Simulation summary

Calculations on SiH₃CH₃* dissociation to SiH₂CH₃* and H* on CH₃CH(CH₃)O-precovered (4.4 nm⁻²), Si-terminated C54-TiSi₂(111) (1.36 nm² cell) with r2SCAN+rVV10//rev-vdW-DF2 (remark: the same calculation in rev-vdW-DF2 missed its lab check on clean surfaces' barriers; the surface itself rearranges; the layer rearranges into a lower form than its reference; an adsorbed state may be short-lived; the layer has a lower arrangement that the search missed; the saddle has no imaginary mode on a rigid slab; counts from the reactant's rearranged layer; the top may be too high, as its layer is in a higher form than the reactant's; the search may have missed a lower arrangement of the layer; a reactant or product has no intact minimum) yield an activation energy from the adsorbed reactant of 1.17 eV.